Simulation summary

With ωB97M-V/SMD//B3LYP-D4, we obtain for aqueous-phase oxidation of the Ge-H bond in the GeH2(GeH3)-H cluster model of Ge by the ClO⁻ anion (3 further explicit waters, etchant at 1 mol/L, one-step oxidation) (remark: this method missed its lab check; B3LYP-D4 and ωB97M-V disagree, so the saddle may be misplaced; only the oxidant's O transfer was searched, and its Cl transfer may be much faster; ωB97M-V's barriers for Ge and SiGe are far above those from measured etch rates) a Gibbs free energy barrier at 25 °C (largest rise from the reactants or any preceding minimum) of 133.8 kJ mol⁻¹, a log10 of the Eyring rate constant per bond (s⁻¹) at 25 °C and 1 M etchant of -10.7 and a log_10 of the second-order transition-state theory rate constant per bond in M⁻¹ s⁻¹ (25 °C, dilute limit) of -10.7.